Computed values

Q: What does r2SCAN + transition-state theory with a kT/h prefactor give for a Si dangling bond (backed by two Si and one Ge, a model of the Pb1 centre) near the interface of SiO₂ layer on Si₀.₇₅Ge₀.₂₅(001) strained to match silicon in-plane (1.0 Å into the Si0.75Ge0.25 from interface 1, total charge -1, reaction: Si-H → bare Si + H in a nearby bond) (remark: one path at one site in one model; the products have a lower arrangement; the same calculation in HSE06 missed its lab check)?
A: The log10(k_rev/s⁻¹) with zero-point energy correction at 125 °C is 8.9 and the log10(k_rev/s⁻¹) with zero-point energy correction at 400 °C is 10.8.

Q: What does r2SCAN+rVV10 + transition-state theory with a kT/h prefactor give for an unsaturated Si bond (back bonds to two Si and one O) near SiO₂/Si(001), model 3 (0.7 Å into the Si from interface 2, total charge 0, reaction: Si-H + H′2 → Si-H′ + HH′) (remark: one path at one site in one model; the products have a lower arrangement; the same calculation in HSE06 missed its lab check)?
A: The log10(k_rev/s⁻¹) with zero-point energy correction at 125 °C is -3.2 and the log10(k_rev/s⁻¹) with zero-point energy correction at 400 °C is 3.6.

Q: What does LC-ωPBE + transition-state theory with a kT/h prefactor give for an unsaturated bond on a Si atom bonded to three other Si atoms, close to the interface of Si₂N₂O on Si(001) (1.0 Å into the Si from interface 2, total charge 0, reaction: Si• + H2O → Si-OH + H) (remark: one path at one site in one model; the bonds that change differ from those named; the released atom ends up bonded, not free; not checked against measurements)?
A: The log10(k_rev/s⁻¹) with zero-point energy correction at 125 °C is -5.9 and the log10(k_rev/s⁻¹) with zero-point energy correction at 400 °C is 2.0.

Task: estimate the HISS + transition-state theory with a kT/h prefactor result for a Ga dangling-bond centre with two As and one O neighbours near the interface of Al₂O₃ and cation-terminated In₀.₅Ga₀.₅As(001) (0.5 Å into the In0.5Ga0.5As from interface 2, the lower cation-terminated (001) face of In0.5Ga0.5As against Al2O3, total charge 0, reaction: among the atoms of Ga-H + H′2, a step that breaks In-H and H-H and forms Ga-H, In-O and H-H) (remark: one path at one site in one model; a more direct path may be much lower; not checked against measurements).
Answer: log10(k_rev/s⁻¹) with zero-point energy correction at 125 °C 2.4 and log10(k_rev/s⁻¹) with zero-point energy correction at 400 °C 6.9